Co2Ni2GeSi3 (Pm), -2% uniaxial strain along [001] / DFT-PBEsol / average volume per atom: 11.9 Å³ per atom
In3Se2S (Cm, #8), biaxially strained by -3% in the (001) plane / PBE+D3(BJ) / average volume per atom: 27.2 Å³ per atom